amorphous HfO2 with 6.7 OH per nm², reaction O-[C8H11O2Si]* + HfCp(NMe2)3 → O-Hf(C5H5)(NMe2)2* + [C8H11O2Si]NMe2* (HfCp(NMe2)3 = (cyclopentadienyl)tris(dimethylamido)hafnium) at a full inhibitor layer of trimethoxy(phenyl)silane (bound by SiPh(OMe)3 + H* → SiC8H11O2* + CH4O; 2.5 per nm²), less one molecule per cell,, 1.19 nm² cell by ωB97M-V//r²SCAN+rVV10 (remark: not checked against measurements; a spectator ligand has slipped on or left its metal; one patch of a glass that a learned potential made; other bonds change too; the reference layer relaxed to a lower form) => reaction energy from the separated reactants to the adsorbed products 0.59 eV